crystal & space group & case & method & remark & result & experiment \\
\hline
Rb₂AgInCl₆ double perovskite & - & - & DFT-PBE & - & highest zone-centre vibration of the computed cell 267.3 cm⁻¹ & - \\
V$_2$N$_3$ & P-3m1, No. 164 & - & DFT-PBE & - & density of states within about 0.4 eV of the Fermi level 0.461 states/eV per atom & - \\
SnSSe & P6$_3$mc, No. 186 & free-standing 2D crystal, 2 layers & r2SCAN+D3(BJ) & doubtful & electron affinity 5.69 eV & - \\
(100) YAl$_4$N$_5$ surface & C2/m, No. 12 & 17.4 Å film & DFT (LDA) & doubtful: it includes the strain energy of another functional's geometry & surface energy 2.90 J/m2 & - \\
InGaAlN3 & P21 & - & SevenNet-l3i5 (machine-learned potential) & - & formation energy -0.62 eV/atom & - \\
ordered In$_{0.75}$Ga$_{0.25}$S & - & free-standing 2D crystal & DFT-HSE06 & doubtful & ionization energy 6.95 eV & - \\
(110) zinc blende gallium(III) nitride surface & - & 11.3 Å film & DFT-r2SCAN & - & ionization energy 5.98 eV & GaN (P63mc): ionisation energy 7.5 eV (p-type; sum of electron affinity and band gap) \\
CeZnSbO & P4/nmm & (100) surface, 8.2 Å film & DFT-PBEsol & - & density of states within about 0.2 eV of the Fermi level 1.548 states/eV per atom; spin polarisation near the Fermi level 94.73 %; largest spin moment on one atom 0.874 μB & - \\
elemental silver (Ag) & R-3m, No. 166 & (0001) facet, 21.8 Å film & SCC-DFTB (tight binding) & - & density of states within about 0.2 eV of the Fermi level 0.346 states/eV per atom & - \\
MoGeSi & I4mm & neutral Mo vacancy, 27-atom cell & DFT-PBEsol & - & density of states within about 0.4 eV of the Fermi level 0.182 states/eV per atom & - \\
(100) PtPdSi$_2$ surface & Pmn2$_1$, No. 31 & 3.6 Å film & vdW-DF-cx & - & work function 4.93 eV & - \\
GaAl & - & (10-10) film, about 8 Å thick ({211} on the underlying cubic axes), with Zn for the outermost Al & DFT-PBE & - & work function 4.13 eV & - \\
LaFe2Si2 & I4/mmm & (100) surface, 8.1 Å film & PET-OMat-S (machine-learned potential) & - & surface energy 1.78 J/m2 & - \\
Co$_{10}$Ag$_3$Pd & Pm, No. 6 & - & DFT (LDA) & doubtful: it includes the strain energy of another functional's geometry & formation energy 0.33 eV/atom & - \\
(110) WGeSi surface & I4mm, No. 107 & 7.0 Å film & DFT-PBE & - & surface energy 1.91 J/m2 & - \\
MgZnAl$_4$O$_8$ & I-4m2, No. 119 & In atom occupying an Al lattice site, 1 in 8 & MACE-MPA-0+D3(BJ) (machine-learned potential) & - & substitution energy 4.64 eV & - \\